According to RPBE//r2SCAN+rVV10, H2 adsorbed on TiN(111), with a full layer of O in the places of the next N, and H on one O in three (0.93 nm² cell) (remark: not checked against measurements) has an adsorption energy for molecular (undissociated) adsorption, negative if favourable of 0.00 eV. At the r2SCAN with semicore states level, a Ga atom (bonded to 4 O at 1.83 to 1.89 Å) in amorphous InGaZnO4 (defect-free, melt-quenched sample 3) (remark: such values missed their lab check; a learned potential made the glass) shows a ⁷¹Ga quadrupole coupling constant (C_Q) of 20.1 MHz. At the LDA level, silicon-alloyed rutile TiO2 containing 1 Si in place of Ti per 8 formula units (film orientation (110), coherent with IrO2 substrate, space group Cm (No. 8), ideal rutile basis with a ≤ b, single domain, temperature 0 K, constant strain) (remark: the same calculation in r2SCAN+rVV10 missed its lab check; for one orientation of the dopants; the cell is polar, so this may be a frozen ferroelectric's response; r2SCAN+rVV10 missed a lab check of how strain shifts anatase's soft mode; undoped rutile TiO2 comes out much too soft) shows an out-of-plane induced polarization at 1 MV/cm (softer sense) of 5.46 μC cm⁻² and an out-of-plane energy storage density at 1 MV/cm (softer polarity) of 2.74 J/cm³. At the HISS level, Al on Ga's site with added H near the interface of amorphous Al2O3 on amorphous InGaZnO4 (6.3 Å into the amorphous InGaZnO4 from interface 1) (remark: one site in one model; includes a wider rearrangement of the stack; not checked against measurements) shows a reaction energy for defect passivation using H2 molecules as source or sink of atoms, Fermi level at the middle of the amorphous InGaZnO4 band gap (exothermic negative) of -2.34 eV. At the r2SCAN on r2SCAN+rVV10 geometries level, w-Ga0.815Sc0.185N with a 180° domain wall on (21-30) (IDB*-type boundary kinked every 2½ cells, advancing by displacement of its kinks, a single 216-site random arrangement) (remark: not checked against measurements) shows an EDW of 280 mJ/m². According to r2SCAN + one-dimensional multiphonon theory with HSE06 coupling, a Hf-site vacancy in ferroelectric orthorhombic hafnia (net magnetization 1 μB (q = -1), 0 μB (q = -2)) (remark: from an extrapolated curve; near or past the s-wave limit, so it only shows fast capture; such values missed their lab check badly, and real capture can be far faster) has a hole capture cross-section σp at room temperature via direct multiphonon emission, defect charge q = -2 before capture of 4.8e-13 cm². According to PBEsol ΔSCF on r2SCAN+rVV10 geometries, a surface Rh atom (bonded to 9 Rh, and to C of the adsorbate; 0.1 Å above the adsorbate-free surface's top heavy atom; one of 5 alike) beside the adsorbed product of the step W(CO)5* → W(CO)4* + CO* (earlier: W(CO)6 dissociates at its bond to CO) on Rh(111) (clean surface) (surface coverage 1.01 nm⁻²) (remark: its lab check passed, but had no case like this; the product may have lower forms) has a Rh 3d5/2 binding energy (referenced to the Fermi level, calibrated to one measured line) of 306.90 eV and a rhodium 3d5/2 core-electron binding energy shift (ΔCEBE) from the same level in the substrate of -0.31 eV. At the r2SCAN level, S at the Rh(111)/β-Si3N4(0001) coincidence interface (most compressed Rh site substituted (one solute per 1.56 nm²), 25:3 commensurate cells, misorientation 30°, Si3N4 strains 2% and 2%) (remark: not checked against measurements; an idealized interface, with no sites tried inside the Si3N4; the solute relaxes over 1 Å off that site) shows a segregation energy ΔE_seg from a bulk Rh substitutional site (negative if bound) of -0.81 eV. According to harmonic transition-state theory on optB88-vdW//rev-vdW-DF2, the reaction Ti(CH3CH(CH3)O)4* → Ti(CH3CH(CH3)O)3* + CH3CH(CH3)O* on Si-terminated C54-TiSi2(111) precovered with 17.6 Ti per nm² (slab area 1.82 × 10⁻¹⁴ cm² per cell) (remark: the same calculation in rev-vdW-DF2 missed its lab check on clean surfaces' barriers; an adsorbed state may be short-lived; only an estimate, as no saddle converged; may be too fast, as any rise to the separated fragments isn't counted) has a log10 of the forward rate constant in s⁻¹ at 200 °C of 9.6, a log10 of the forward rate constant in s⁻¹ at 300 °C of 10.1 and a log10 of the forward rate constant in s⁻¹ at 400 °C of 10.5. According to ωB97M-V//ωB97X-D3(BJ), cleavage of free ZrCl3(O2CH)⁺ into ZrCl2(O2CH) and Cl with the charge retained on the Cl fragment (remark: not checked against measurements) has a dissociation energy at 0 K of 7.07 eV. At the TASK on r2SCAN geometries level, InAs (F-43m) with a substitutional thallium concentration of 1.1×10²¹ cm⁻³ (6.25% of the indium sublattice) (periodically arranged neutral impurities, cell dimensions from r2SCAN+rVV10 for the undoped crystal, no spin-orbit interaction) (remark: not checked against measurements) shows a root-mean-square matrix element for electron scattering by dopants, multiplied by the cell volume, at wavevector transfer 1.03 Å⁻¹ and 1.19 eV from the band edge of 84 eV Å³. According to DD-RSH-CAM, vanadium (V, which isn't a vacancy) on La's site in hexagonal La2O3 (P-3m1) (remark: this method missed its lab check) has a q_max (stable charge states) of 2 e.